DFT results

alpha-BaZn₂As₂(100) surface (Pnma), outermost layer a half-occupied layer of Ba, subsurface As, Zn, Zn, As, As, Zn, Zn, As, 2 Ba and As / r2SCAN meta-GGA / outer atoms move out from slab middle (Ba): -0.43 Å
8H-zinc monosulfide(213̄0) surface, outermost layer a half-occupied layer of Zn₂S₂, subsurface Zn₃S₃ / r2SCAN meta-GGA / outer atoms move out from slab middle (Zn): -0.35 Å / outer atoms move out from slab middle (S): 0.18 Å